Calculated properties

hydrogenated a-Si containing 10 atomic percent hydrogen (represented by H$_{12}$Si$_{108}$), reaction Si-Si + H2 → Si-H + H-Si of one molecule with one Si-Si bond, at one 2.44 Å bond picked as typical, with the attacked Si bonded to 4 Si, and the leaving Si to 4 Si at angles of 99°, 107° and 132° to the bond, at the transition state
functional: r²SCAN+rVV10
remark: a learned potential made the glass; other bonds change too; the highest of 4 saddles
distance from the attacked Si to the leaving Si: 2.44 Å
distance from the attacked Si to the molecule's attacking H: 1.80 Å
distance from the molecule's attacking H to the transferred H: 2.34 Å
distance from the leaving Si to the transferred H: 3.30 Å

LaCl⁻ + O dissociation channel of electron attachment to an isolated LaOCl molecule
functional: B2GP-PLYP-D3(BJ)//ωB97X-D3(BJ)
remark: not checked against measurements; spin-contaminated
thermochemical threshold energy at 0 K: 6.68 eV

amorphous SiO2 with 4.1 OH per nm², band of the C-H stretch of CH3 bonded to N (2 modes per cell) at the reacting site before the step O-H* + O-SiMe2(NMe2)* → (O)2SiMe2* + HNMe2 (earlier: SiMe2(NMe2)2 binds at O-H and loses NMe2 as HNMe2), 1.5 nm² cell
functional: PBEsol
remark: not checked against measurements; one small patch, and a learned potential made the glass; rough, from few k-points
infrared intensity (per cell, summed over both in-plane directions): 34 km/mol

gas-phase dissociative ionization e⁻ + Ru(allyl)(CO)3 → Ru(allyl)(CO)2 + CO⁺ + 2 e⁻
functional: ωB97M-V//ωB97X-D3(BJ)
remark: not checked against measurements
thermochemical threshold energy at 0 K: 15.21 eV

monoclinic (P21/c) HfO2 with Co on 6.25% of the cation sites and compensating vacancies on 3.12% of the O sites, stress-free, one quasi-random Hf30Co2O62 cell
functional: PBEsol
remark: not checked against measurements
energy relative to the polar Pca21 phase: -65.3 meV per formula unit

an isolated pair of neutral Ga and Se atoms, lowest electronic state found
functional: scalar-relativistic r²SCAN
highest occupied orbital energy (0.25 Å apart): -1.48 eV
highest occupied orbital energy (0.3 Å apart): -1.86 eV
highest occupied orbital energy (0.35 Å apart): -2.69 eV
highest occupied orbital energy (0.4 Å apart): -4.12 eV
highest occupied orbital energy (0.45 Å apart): -4.21 eV
highest occupied orbital energy (0.5 Å apart): -3.10 eV

SiO2 on Si(001) (model 3), added F atom (bonded to 1 Si at 1.61 Å; 0.7 Å into the amorphous SiO2 from the interface) at a Si dangling bond (backed by three Si) with added F (charge 0; 0.1 Å into the Si from the interface) in a stack
functional: PBEsol ΔSCF on HSE06 geometries
remark: atoms' shifts narrowly missed their lab check; one small model of the interface
core-level F 1s binding energy (from the valence band maximum of Si, calibrated to one measured line): 685.43 eV

gaseous Si2HCl5, name: pentachlorodisilane
functional: binary-encounter-Bethe (BEB) theory on Hartree-Fock orbitals with an ωB97M-V threshold
remark: not checked against measurements
electron-impact ionization rate coefficient (Maxwellian electrons, kT = 2 eV): 2.6e-16 m³/s
electron-impact ionization rate coefficient (Maxwellian electrons, kT = 3 eV): 2.8e-15 m³/s
electron-impact ionization rate coefficient (Maxwellian electrons, kT = 5 eV): 2.2e-14 m³/s
electron-impact ionization rate coefficient (Maxwellian electrons, kT = 10 eV): 1.3e-13 m³/s

intermediate in the aqueous cleavage of the Si-N bond of Si(NH2)2(OH)-NHSiH3 (a cluster model of silicon nitride) by OH⁻, no further explicit waters, etchant at 1 mol/L, associative path; at this point: adduct
functional: ωB97M-V/SMD//B3LYP-D4
Si-N Wiberg bond order (bond to the leaving group): 0.67
intrinsic atomic orbital charge on the central Si: 1.73 e
intrinsic atomic orbital charge on the leaving N: -1.19 e

bare molybdenum(110), tricarbonyl(cycloheptatriene)molybdenum adsorbed on a full inhibitor layer of (dimethylamino)trimethylsilane (bound by SiMe3(NMe2) → SiC5H14N* + ½ H2; 2.0 per nm²), less one molecule per cell,, surface cell area 1.54 nm²
functional: transition-state theory on rev-vdW-DF2//r²SCAN+rVV10
remark: not checked against measurements; the adsorbed molecule has taken so much charge that it has all but reacted; with estimated vibrations
Arrhenius activation energy of molecular desorption (250 °C): 5.28 eV
log10 of the rate constant of molecular desorption in s⁻¹ (150 °C): -41.6
log10 of the rate constant of molecular desorption in s⁻¹ (250 °C): -29.5
log10 of the rate constant of molecular desorption in s⁻¹ (350 °C): -21.4

wurtzite Al0.75Sc0.25N with Ga on 8.33% of the cation sites, (0001) film at 0% biaxial strain, one quasi-random Al32Sc12Ga4N48 cell, single domain
functional: PBEsol
remark: the same calculation in r2SCAN+rVV10 missed its lab check
piezoelectric constant d33,f of a clamped film (along its normal): 9.51 pm/V

Ta [Im-3m, #229], fully relaxed (123)[11-1] shear deformation
functional: r2SCAN
true shear stress (at 11.4% shear strain): 4.63 GPa
true shear stress (at 12.2% shear strain): 4.69 GPa
true shear stress (at 14% shear strain): 5.39 GPa
true shear stress (at 17.5% shear strain): 7.43 GPa
true shear stress (at 21% shear strain): 9.21 GPa
true shear stress (at 23% shear strain): 9.61 GPa